DFT results

ScAlO3 (R32), Zn substituting for Al, 1 in 8
functional: r2SCAN
substitution energy: 6.12 eV

monoclinic GeO4Si(001) surface (P21), film thickness 7.1 Å
functional: PBE
surface energy per unit area: 1.40 J/m^2

hexagonal S3SeW2 (P-6m2)
functional: PBE+D3(BJ)
lattice constant a: 3.183 Å
cell parameter along the c axis: 24.60 Å

tetragonal HfN4Ti2Zr (I-4m2)
functional: LDA
mean density of states in a window of roughly ±0.4 eV centred on EF: 0.417 states/eV per atom

lautite (AsCuS), (100) slab, film thickness 5.6 Å
functional: r2SCAN+SOC
IP: 4.62 eV

orthorhombic Ca2CdF8Mg (Pmm2)
functional: PBE
average nearest-neighbor distance around Mg (CN = 8): 2.235 Å

Sn3S5Se (P3m1)
functional: LDA
C13: 20.76 GPa
C33: 33.72 GPa
C44: 13.35 GPa

hexagonal LiSbZn(10-10) surface (P63mc), film thickness 11.6 Å
functional: PBE
mean NN distance: 2.657 Å
geometric slab thickness excluding atomic radii: 10.57 Å
shortest interatomic distance: 2.524 Å

PdPtS2 (P2/m), (100) surface, 9.2 Å film
functional: HSEsol
theoretical bandgap: 1.11 eV

guanajuatite (Bi2Se3), (001) slab, film thickness 17.1 Å
functional: vdW-DF2
IP: 5.46 eV

tetragonal AsBaCu2P(100) surface (I4mm), film thickness 6.1 Å
functional: LDA
remark: doubtful
mean density of states in a window of roughly ±0.2 eV centred on EF: 0.608 states/eV per atom

rock salt CdSe
functional: LDA
⟨vF⟩: 4.699 10⁵ m/s

cubic Cd4SSe3 (P-43m)
functional: PET-OMat-S+D3(BJ) (machine-learned potential)
mean atomic volume: 27.8 Å^3/atom

monoclinic Cu3InO2(100) surface (P2), film thickness 4.6 Å
functional: PBE+U
CBM depth below vacuum: 3.29 eV

monoclinic As2NiRhSe6 (C2)
functional: rev-vdW-DF2
enthalpy of formation: -0.18 eV/atom

LaO (Fm-3m), (110) surface, 9.0 Å film
functional: SevenNet-l3i5 (machine-learned potential)
surface energy per unit area: 0.82 J/m^2